Calculated properties

crystal  functional  remark  result
reaction of PtHF₅ with H₂ to form PtH₂F₄ and HF in the gas phase  ωB97M-V//ωB97X-D3(BJ)  this method missed its lab check on transition metals' reaction enthalpies; a species has a lower, rearranged form; strong spin-orbit coupling is left out  heat of reaction ΔH at 298 K -502.4 kJ/mol; free enthalpy of reaction ΔrG at 100 °C and 1 bar -511.1 kJ/mol; free enthalpy of reaction ΔrG at 200 °C and 1 bar -513.1 kJ/mol; free enthalpy of reaction ΔrG at 300 °C and 1 bar -515.0 kJ/mol; free enthalpy of reaction ΔrG at 400 °C and 1 bar -516.7 kJ/mol
gas-phase formation of Si(CH₂CH₃)₃(CH₃) and Zn(C₂H₅)(CH₃) from Si(CH₂CH₃)₂(CH₃)₂ and Zn(C₂H₅)₂ via ligand exchange  PBE0-D3(BJ)//ωB97X-D3(BJ)  not checked against measurements  heat of reaction ΔH at 298 K -9.1 kJ/mol
the gas-phase ligand exchange ZrF4 + SiH2I2 → ZrF3I + SiH2FI  PBE0-D3(BJ)//ωB97X-D3(BJ)  not checked against measurements  heat of reaction ΔH at 298 K -10.3 kJ/mol
gas-phase protolysis TiHCpCl2 + H2 → TiH2CpCl + HCl  PW6B95-D3(BJ)//ωB97X-D3(BJ)  the same calculation in ωB97M-V missed its lab check on transition metals' reaction enthalpies  heat of reaction ΔH at 298 K 184.4 kJ/mol
gas-phase formation of WH₃Br₂ and SiH₃Br from WH₂Br₃ and SiH₄ via ligand exchange  ωB97M-V//ωB97X-D3(BJ)  not checked against measurements; strong spin-orbit coupling is left out  heat of reaction ΔH at 298 K 27.6 kJ/mol; free enthalpy of reaction ΔrG at 100 °C and 1 bar 22.7 kJ/mol; free enthalpy of reaction ΔrG at 200 °C and 1 bar 20.7 kJ/mol; free enthalpy of reaction ΔrG at 300 °C and 1 bar 18.5 kJ/mol; free enthalpy of reaction ΔrG at 400 °C and 1 bar 16.3 kJ/mol
reaction of WOF₄ with H₂O₂ to form WO(OOH)F₃ and HF in the gas phase  CCSD(T)//ωB97X-D3(BJ)  the same calculation in ωB97M-V missed its lab check on transition metals' reaction enthalpies  heat of reaction ΔH at 298 K 3.2 kJ/mol
gas-phase oxidative addition of HBr to RhCl₃ to form RhHBrCl₃  CCSD(T)//ωB97X-D3(BJ)  the same calculation in ωB97M-V missed its lab check on transition metals' reaction enthalpies; a ground state's spin is unsure; a species has a lower, rearranged form  heat of reaction ΔH at 298 K 24.2 kJ/mol
gas-phase insertion pathway from SiH₃N(CH₃)₂ + SiHCl to CH₃N(CH₃)SiH₂SiH₂Cl  PW6B95-D3(BJ)//ωB97X-D3(BJ)  -  heat of reaction ΔH at 298 K -185.8 kJ/mol
gas-phase ligand exchange TaCp(CO)4 + AlCl3 → TaCl(CO)4 + AlCpCl2  r2SCAN-D4//ωB97X-D3(BJ)  not checked against measurements  heat of reaction ΔH at 298 K 130.8 kJ/mol
gas-phase formation of RuOClF₃ and SiH₂ClF from RuOF₄ and SiH₂Cl₂ via ligand exchange  CCSD(T)//ωB97X-D3(BJ)  not checked against measurements  heat of reaction ΔH at 298 K -93.5 kJ/mol
gas-phase oxidative addition of CH₃CH₂I to Co(CH₂CHCH₂)(CO)₂ to form Co(CH₂CHCH₂)(C₂H₅)I(CO)₂  PW6B95-D3(BJ)//ωB97X-D3(BJ)  the same calculation in ωB97M-V missed its lab check on transition metals' reaction enthalpies; the path may end in a higher isomer of the product  heat of reaction ΔH at 298 K -39.5 kJ/mol
gas-phase silylation reaction ZnCl₂ + Si₂Cl₆ → Zn(SiCl₃)Cl + SiCl₄  PW6B95-D3(BJ)//ωB97X-D3(BJ)  not checked against measurements  heat of reaction ΔH at 298 K -1.4 kJ/mol